CuPt-ordered InGaSb₂ (R3m), (112̄0) surface plane, 11.4-Å-thick slab / PET-MAD-S 1.6 (machine-learned potential) / surface energy per unit area: 0.5 J/m^2
Li2SiO3 (Cmc21), (110) surface, 14.0 Å film / PBEsol / ionization energy: 5.9 eV
In₃Ga₃Se₂Te₄ (Cm), substitutional As impurity at the Te site (site 2 of 4), substitution level 1/12 / r²SCAN+D3(BJ) / substitution energy E_sub: 1.2 eV
Sn₄S₃Se₂Te₃ (Pm), substitutional Br impurity at the Se site (site 1 of 2), substitution level 1/4 / rVV10 (remark: doubtful: it includes the strain energy of another functional's geometry) / substitution energy E_sub: -0.8 eV
alpha-quartz BeF2 (P3121), (0001) surface, 10.6 Å film / HSE06@PBE / EA: 2.1 eV
AgCuAl₃ (P3m1), (112̄0) surface plane, 4.2-Å-thick slab / PBEsol / mean nearest-neighbor separation: 2.552 Å / z_max − z_min of the slab's atomic positions: 2.438 Å / smallest interatomic separation: 2.510 Å
lanthanum copper oxyselenide (LaCuOSe) (P4/nmm) / HSE06 / theoretical minimum direct band gap: 2.769 eV [experiment: band gap 2.8 eV (ZrCuSiAs type)]
MoReS₄ (Cm), ultrathin sheet, 1 ML / PBE (remark: doubtful: it includes the strain energy of another functional's geometry) / ΔHf: -0.6 eV atom⁻¹
Li3Mg5 (Im-3m) / PET-MAD-S 1.6 (machine-learned potential) / isotropic shear modulus μ (Hill approximation): 16.45 GPa / VRH Young's modulus: 41.63 GPa / C11: 36.28 GPa / C12: 26.23 GPa / C44: 34.33 GPa / maximum zone-centre phonon frequency ω_max of the modelled cell: 323.8 cm-1
Sr3AsBr3 (Pm-3m), neutral Br-on-As antisite, 28-atom cell, from the pure elements / r²SCAN / formation enthalpy: 1.4 eV
Sn₂S₃Se (P3m1), substitutional P impurity at the Se site, substitution level 1/4 / r²SCAN+D3(BJ) / substitution energy E_sub: 2.1 eV
Cu3Au-type TiZn₃ / PBEsol / length of lattice vector a: 3.856 Å / mass density: 7.066 g/cm3 / mean nearest-neighbor separation: 2.727 Å / mean separation ⟨d⟩ between zinc and its 12 closest neighbors: 2.727 Å [experiment: a = 3.94 Å (L1_2)]